First-principles data

When a free-standing (100) slab of polar orthorhombic (Pca21) ZrO2 with 6 cation layers (polar along c, each face carrying 2 × 2 F in place of 2 O per 26 Å²) is calculated with r²SCAN on r²SCAN+rVV10 geometries (remark: not checked against measurements; the bare film is only metastable), the ΔE per O → 2 F exchange vs. the bare slab (HF in, H2O out, negative if favorable) is -2.204 eV.